Computed values

SnMe2(OCH2CF3)2, 250 °C / B3LYP-D3(BJ) / reaction energy on the oxide surface -0.21 eV
dimethylboron chloride (200 °C) / our DFT code (PBE-D3) / reaction energy on the oxide surface -0.37 eV / log10 of the selectivity toward oxide -2.90 / log₁₀(exposure to coat the hole/(Pa·s)) 1.53
GeHF2(NEt2), 450 °C / B3LYP-D3(BJ) / reaction energy on the oxide surface -0.35 eV
BEt2Cl, 150 °C / our DFT code (PBE-D3) / reaction energy on the oxide surface -0.35 eV / log10 of the selectivity toward oxide -3.75 / log₁₀(exposure to coat the hole/(Pa·s)) 1.35 / log10 fractional coverage, slower-reacting surface -2.50
MeNHGeMe3 precursor at a temperature of 200 °C / B3LYP-D3(BJ) / reaction energy on the oxide surface -0.66 eV
MeOSi(NMe2)3 (T = 200 °C) / PySCF (B3LYP, small basis) / reaction energy on the oxide surface -0.75 eV / log10 of the selectivity toward oxide 9.68 / log10 fractional coverage, slower-reacting surface -9.20
bis(dimethylamino)dimethylsilane at 280 °C / B3LYP-D3(BJ) / reaction energy on the oxide surface -0.85 eV
SiHMeCl(NMe2), 150 °C / PySCF (B3LYP, small basis) / reaction energy on the oxide surface -0.58 eV / log10 of the selectivity toward oxide 5.82
(dimethylamino)silane at 100 °C / B3LYP-D3(BJ) / reaction energy on the oxide surface -0.63 eV
B(OMe)2(N1CC1), 450 °C / B3LYP-D3(BJ) / reaction energy on the oxide surface -0.54 eV
(MeO)2GeMe2 precursor at a temperature of 450 °C / our DFT code (PBE-D3) / reaction energy on the oxide surface -0.20 eV / log10 of the selectivity toward oxide 0.99 / log₁₀(exposure to coat the hole/(Pa·s)) 4.91 / log10 fractional coverage, slower-reacting surface -0.57
Ge(OEt)4, 200 °C / our DFT code (PBE-D3) / reaction energy on the oxide surface -0.20 eV / log10 of the selectivity toward oxide 2.54 / log₁₀(exposure to coat the hole/(Pa·s)) 5.19 / log10 fractional coverage, slower-reacting surface -2.06
GeF3(NMe2), 200 °C / our DFT code (PBE-D3) / reaction energy on the oxide surface -0.14 eV / log10 of the selectivity toward oxide 0.50 / log₁₀(exposure to coat the hole/(Pa·s)) 1.99 / log10 fractional coverage, slower-reacting surface -0.14
SiH2Me(NMe2), 300 °C / B3LYP-D3(BJ) / reaction energy on the oxide surface -0.70 eV
B(iPr)(N(C)CC(F)(F)F)2, 450 °C / B3LYP-D3(BJ) / reaction energy on the oxide surface -0.72 eV